Computed values

| crystal | case | method | remark | result |
|---|---|---|---|---|
| amorphous indium-zinc oxide (5:1 In:Zn) | In atom (bonded to 4 O; 2.84 Å from the defect) at an O vacancy (charge +2; the missing O was bonded to 4 In; nearest metals In at 2.3 Å, In at 2.7 Å, In at 2.7 Å, In at 2.8 Å and In at 3.4 Å) | DFT-r2SCAN | such values missed their lab check, which had only other elements; a learned potential made the glass | quadrupole coupling C_Q of ¹¹⁵In 239 MHz; field-gradient asymmetry η 0.82 |
| amorphous In-Ga oxide (In:Ga = 3:1) | In atom (bonded to 6 O at 2.09 to 2.33 Å), defect-free, quenched sample 7 | r²SCAN with semicore states | such values missed their lab check, which had only other elements; a learned potential made the glass; the sign means little, as η is near 1 | quadrupole coupling C_Q of ¹¹⁵In 201 MHz |
| amorphous In-Ga oxide (In:Ga = 2:1) | In atom (bonded to 5 O; 3.57 Å from the defect) at an O vacancy holding one H (charge +1; as H on metal; the missing O was bonded to 2 In and 1 Ga; nearest metals Ga at 2.0 Å, In at 2.1 Å, In at 2.2 Å, In at 3.4 Å and In at 3.6 Å) | LAK on r²SCAN geometries | such values missed their lab check, which had only other elements; a learned potential made the glass; includes a lasting rearrangement of the glass | quadrupole coupling C_Q of ¹¹⁵In -270 MHz |
| amorphous multicomponent oxide with In, Ga and Zn cations in a mole ratio of 3:1:1 | In atom (bonded to 6 O; 2.70 Å from the defect) at interstitial H (charge +1; as a hydroxyl; nearest metals Zn at 2.4 Å, Zn at 2.4 Å, In at 2.7 Å, In at 2.9 Å and Ga at 3.0 Å) | HSE06 on r²SCAN geometries | such values missed their lab check, which had only other elements; a learned potential made the glass | quadrupole coupling C_Q of ¹¹⁵In -179 MHz |
| amorphous indium-gallium oxide (1:2 In:Ga) | In atom (bonded to 5 O; to 6 O without the defect; 2.44 Å from the defect) at an O vacancy (charge 0; the missing O was bonded to 3 In and 1 Ga; nearest metals In at 1.7 Å, Ga at 2.1 Å, In at 2.3 Å, In at 2.4 Å and Ga at 3.0 Å) | DFT-r2SCAN | such values missed their lab check, which had only other elements; a learned potential made the glass | quadrupole coupling C_Q of ¹¹⁵In -244 MHz; field-gradient asymmetry η 0.41 |
| amorphous indium-zinc oxide (2:1 In:Zn) | In atom (bonded to 6 O at 2.11 to 2.32 Å), defect-free, quenched sample 4 | LAK on r²SCAN geometries | such values missed their lab check, which had only other elements; a learned potential made the glass | quadrupole coupling C_Q of ¹¹⁵In -186 MHz |
| amorphous In-Zn oxide (In:Zn = 1:1) | In atom (neighbours O at 2.04, 2.08, 2.09 and 2.16 Å; nearest metal Zn at 3.06 Å; 2.76 Å from the defect) at interstitial H (charge +1; as a hydroxyl; nearest metals In at 2.6 Å, In at 2.6 Å, In at 2.8 Å, Zn at 2.9 Å and Zn at 3.1 Å) | DFT-r2SCAN | such values missed their lab check, which had only other elements; a learned potential made the glass | quadrupole coupling C_Q of ¹¹⁵In -261 MHz; field-gradient asymmetry η 0.88 |
| a-In2O3 | In atom (bonded to 6 O at 2.09 to 2.46 Å), defect-free, quenched sample 7 | LAK on r²SCAN geometries | such values missed their lab check, which had only other elements; a learned potential made the glass | quadrupole coupling C_Q of ¹¹⁵In -98 MHz |